r2SCAN+rVV10 predicts that a substrate-free HfO2 film 6 cation layers thick, cut parallel to the (-111) plane of the monoclinic P21/c crystal (2×1 cell, bare, doped with 2 Al for Hf and 1 O vacancy per 87 Å² cell, dopants in the outermost cation layer) (remark: not checked against measurements; the k-mesh can miss a band edge) has an ionization potential (IP) at the face nearest the dopants of 6.39 eV, an ionization potential on the side away from the dopants of 6.85 eV, an electron affinity (EA) at the face closest to the dopants of 2.19 eV, an electron affinity E_ea of the film face away from the dopants of 2.65 eV and a calculated VBM–CBM gap (counting any surface states) of 4.20 eV.

one-shot HSE06 on r2SCAN+rVV10 orbitals and geometries predicts that a free-standing (010) film of 6 cation layers cut from monoclinic (P21/c) Hf0.5Zr0.5O2 (Hf and Zr in alternate planes, at -1.5% biaxial strain, bare) (remark: not checked against measurements; the k-mesh can miss a band edge) has a higher of the two faces' vacuum levels minus the valence band edge energy of 9.11 eV, an ionization energy (IE) on the side with the lower vacuum energy of 9.08 eV, an electron affinity χ on the side with the higher vacuum level of 3.76 eV, a depth of the conduction band minimum below the lower of the two surface vacuum levels of 3.73 eV and a calculated VBM–CBM gap (counting any surface states) of 5.35 eV.

HSE06 on r2SCAN+rVV10 geometries predicts that a (100)-cut slab of θ-Al2O3 (C2/m) with 8 cationic layers and vacuum on both sides (indices in the a, b, c = 11.8, 2.9, 5.6 Å setting, adsorbate-free) (remark: this method missed its lab check; the k-mesh can miss a band edge) has an ionization energy from the bulk VBM averaged over both surfaces of 7.81 eV.

r2SCAN+rVV10 gives a free-standing (101) film of 8 cation layers cut from polar orthorhombic (Pca21) HfO2 (polar axis c, with 1 × (O replaced by N on the positive face and H⁺ added on the negative face) per 36 Å² cell) (remark: the same calculation in HSE06 missed its lab check; sensitive to the arrangement of H; the k-mesh can miss a band edge) an E_vac − E_VBM(bulk) at the positive polar surface of 6.84 eV and a bulk-referenced ionization potential of the negatively polarized surface of 6.08 eV.

r2SCAN+rVV10 predicts that an antipolar o-ZrO2 (001) film (Pbca, freestanding, 6 cation layers thick) (planes indexed in a 10.1 Å × 5.3 Å × 5.1 Å cell, no surface passivation, after in-plane cell relaxation, using pre-relaxation areas) (remark: the same calculation in HSE06 missed its lab check; the k-mesh can miss a band edge) has an ionization energy from the bulk VBM averaged over both surfaces of 7.19 eV.

one-shot HSE06 on r2SCAN+rVV10 orbitals and geometries gives a free-standing (001) slab of polar orthorhombic (Pca21) HfO2 with 6 cation layers (cerium substituted for hafnium in the surface cation layer on the positive polar side, 1 per 52 Å² (1×2) cell, each cell with 2 OH⁻ added on the positive side and 2 H⁺ on the negative, polar axis along c) (remark: not checked against measurements; sensitive to the arrangement of H; the k-mesh can miss a band edge) an ionisation energy E_I on the P+ side of 7.63 eV, an ionization energy of the negative polar surface of 6.53 eV, an electron affinity (EA) on the face with positive polarisation charge of 3.00 eV, an EA of the negatively polarized surface of 1.91 eV and a calculated VBM–CBM gap (counting any surface states) of 4.63 eV.

one-shot HSE06 on r2SCAN+rVV10 orbitals and geometries gives a free-standing (100) slab of polar orthorhombic (Pca21) ZrO2 with 6 cation layers (polar axis c, 1×2 cell, bare, doped with 1 La for Zr and 1 interstitial H per 51 Å² cell, dopants in the middle layers) (remark: not checked against measurements; the k-mesh can miss a band edge) a higher of the two faces' vacuum levels minus the valence band edge energy of 8.35 eV, an ionization energy (IE) on the side with the lower vacuum energy of 8.20 eV, an electron affinity χ on the side with the higher vacuum level of 3.14 eV, a depth of the conduction band minimum below the lower of the two surface vacuum levels of 2.99 eV and a calculated VBM–CBM gap (counting any surface states) of 5.21 eV.

one-shot HSE06 on r2SCAN+rVV10 orbitals and geometries gives an unsupported ultrathin film of rutile-phase TiO2 (P42/mnm) consisting of 6 cation planes parallel to (101) (1 adsorbed NH3 per face in a 2×1 cell (50 Å²)) (remark: this method missed its lab check; sensitive to the arrangement of H; the k-mesh can miss a band edge) an ionization energy from the bulk VBM averaged over both surfaces of 6.29 eV.

r2SCAN+rVV10 gives a free-standing (100) film of 2 cation layers cut from rutile (P42/mnm) SnO2 (bare) (remark: not checked against measurements; the k-mesh can miss a band edge) an IP (average of both sides) of 8.37 eV, an E_ea averaged over the two sides of 6.03 eV and a calculated VBM–CBM gap (counting any surface states) of 2.34 eV.

r2SCAN+rVV10 predicts that an unsupported (100) nanosheet of 4 cation layers taken from cubic rock-salt GaN (Fm-3m) (pristine surface) (remark: not checked against measurements; the k-mesh can miss a band edge) has an IP (average of both sides) of 4.82 eV, an E_ea averaged over the two sides of 4.07 eV and a calculated VBM–CBM gap (counting any surface states) of 0.75 eV.